[r2SCAN] Ni2CuGa in #123, fixed Pt2CuGa cell: mean distance to the nearest neighbour = 2.661 Å, mean distance from the Ni site to its 12 nearest neighbours = 2.709 Å
[r2SCAN] Ru2GaAl in #225, fixed Co2GaAl cell: mean distance to the nearest neighbour = 2.453 Å, mean distance from the Ru site to its 8 nearest neighbours = 2.453 Å